First-principles data

formula & space group & system & theory & result \\
\hline
ZrSSe & C2/m & P substituting for S, 1 in 12 & r2SCAN+D3(BJ) & substitution energy E$_{sub}$ 2.8 eV \\
M'-TaYO$_{4}$ & - & (010) slab, film 5.4 angstroms in thickness & DFT-PBEsol & electron affinity (EA) 3.0 eV \\